{"compound": "ScCoCuIn(110) surface", "space_group": "F4̄3m, No. 216", "system": "4.4 Å film", "method": "N12", "theoretical VBM–CBM gap [eV]": 0.00}
{"compound": "Zn₃Sb₂", "space_group": "P1̄, No. 2", "system": "S substitutional on Sb (site 2 of 2), 1 in 12", "method": "vdW-DF3-opt1", "N(E) within ~0.4 eV of EF [states/eV per atom]": 0.131}
{"compound": "Pd₃Sn₄(101̄1) surface", "space_group": "R3̄m, No. 166", "system": "7.3 Å film", "method": "DFT (r2SCAN)", "workfunction [eV]": 4.38}
{"compound": "MgGa₂SnAs₄", "space_group": "I4̄2m, No. 121", "method": "mTASK", "average electron effective mass [mₑ]": 0.10}
{"compound": "Ca₄Sn₂N", "space_group": "I4₁/amd, No. 141", "system": "O substitutional on N, 1 in 4", "method": "DFT (r2SCAN)", "cell parameter a [Å]": 4.848, "lattice constant c [Å]": 29.15, "mean dopant–neighbour distance over the 6 closest atoms [Å]": 2.438, "ΔV_atom/V_atom [%]": -0.381}
{"compound": "MgRhZn", "system": "(001)-oriented film, about 14 Å thick (on the ordered crystal's own axes), with Cd for the outermost Mg", "method": "DFT (PBEsol)", "workfunction [eV]": 4.32}
{"compound": "IrRhCoAl₃(110) surface", "space_group": "P4mm, No. 99", "system": "6.2 Å film", "method": "hybrid DFT (HSE06)", "N(E) within ~0.2 eV of EF [states/eV per atom]": 0.243, "spin polarisation in the vicinity of the Fermi level [%]": -22.60, "maximum local spin moment [Bohr magnetons]": 1.734}
{"compound": "Co₂PtNi₄", "space_group": "Imm2, No. 44", "method": "DFT (PBEsol)", "longitudinal wave velocity of the polycrystalline aggregate [km s⁻¹]": 5.779, "transverse acoustic velocity vT in polycrystalline form [km s⁻¹]": 3.114, "Debye temperature derived from elastic moduli [K]": 462.8}